Computed values

compound, symmetry, case, functional, remark, result
cubic RhIr7, No. 225, -, BLYP, -, cell volume per atom 15.3 A^3/atom
monoclinic In2Al2PSb2As, No. 5, -, DFT-HSE06, without LO-TO splitting, highest Γ-point phonon frequency 388 cm^-1
orthorhombic TiGeSi2O8, No. 71, "+1.6% biaxial strain in the (001) plane, other dimensions held", DFT-r2SCAN, -, low-frequency dielectric constant 22.9
orthorhombic BaTiO3, No. 38, +0.75% shear strain between [001] and [010], DFT-PBEsol, -, total energy per atom referenced to zero strain 0.039 meV atom⁻¹; shear stress σs 0.178 GPa
tetragonal ZrRuCo2C, No. 123, -, DFT-r2SCAN, -, a 3.843 Å; lattice constant c 4.041 Å; D_calc 8.967 g cm⁻³; average nearest-neighbor distance ⟨dNN⟩ 2.100 Å; average nearest-neighbor distance around Zr (CN = 12) 2.764 Å
orthorhombic AgCu3, No. 65, -, DFT-PBEsol, -, density of electronic states g(E) within roughly 0.2 eV on either side of the Fermi level 0.300 states/eV per atom; avg. Fermi velocity vF 9.837 10⁵ m/s; direction-averaged Drude plasma frequency 8.640 eV; direction-averaged ρλ 7.462 10⁻¹⁶ Ω m²
monoclinic Cs2MgZnSTe2, No. 8, -, DFT-PBEsol, -, enthalpy of formation -0.99 eV/atom
tetragonal Pb2SnSiAs4, No. 82, -, DFT-r2SCAN, -, lowest optical phonon frequency at Γ (imaginary shown as negative) 30.57 cm^-1
wurtzite-kesterite Ag2ZnSiS4, -, +1.5% biaxial strain in the (010) plane, MACE-MPA-0 (machine-learned potential), -, total energy per atom referenced to zero strain 2.558 meV atom⁻¹; average of the two in-plane principal stresses (tension taken as positive) 1.275 GPa
tetragonal Mn3FeNi2, No. 123, "+3% biaxial strain in the (110) plane, other dimensions held", DFT-r2SCAN, -, lowest optical phonon frequency at Γ (imaginary shown as negative) 134.0 cm^-1
CuRh3, I4/mmm, on the lattice of IrRh3, r2SCAN+rVV10, -, density of electronic states g(E) within roughly 0.2 eV on either side of the Fermi level 1.180 states/eV per atom; avg. Fermi velocity vF 3.177 10⁵ m/s
Mg3ZnSe4, R-3m, -, HISS+SOC, -, "theoretical direct gap Eg,dir 2.494 eV; harmonic average of the effective mass of holes over crystal directions 0.734 mₑ"
hexagonal Au2Pd3In, No. 187, -, DFT-HSE06, -, density of electronic states g(E) within roughly 0.2 eV on either side of the Fermi level 0.745 states/eV per atom
cubic MnRh2Ga, No. 225, -, DFT (LDA), -, total magnetic moment per atom 1.01 μB per atom
orthorhombic WAlO4, No. 65, -, DFT-HSE06, -, enthalpy of formation -2.46 eV/atom
tetragonal PtPd2Cd, No. 123, -, DFT (LDA), -, lowest optical phonon frequency at Γ (imaginary shown as negative) 123.7 cm^-1